* InAl2P3 (P3m1), (11-20) surface, 6.0 Å film: DFT (LDA) (remark: doubtful: it includes the strain energy of another functional's geometry) γ_surf 1.00 J/m2
* tungsten molybdenum silicide (W2MoSi6) (C222), (001)-oriented surface, 6.6 Å film: DFT-PBE γ_surf 2.08 J/m2
* wurtzite InN (P63mc), (11-20) surface, 3.6 Å film: HSEsol calculated lowest direct bandgap 2.152 eV; vs lab value: bulk InN (wurtzite, P63mc): band gap = 0.7 eV (298 K, approximate)
* boron nitride (BN), C substituting for N (CN) in a sheet, 1 in 16: DFT-PBE cell parameter a 2.525 Å, thickness d from the bottommost to the topmost atom 0.000 Å, mean dopant–neighbour distance over the 3 closest atoms 1.514 Å, relative variation of the area per atom 0.980 %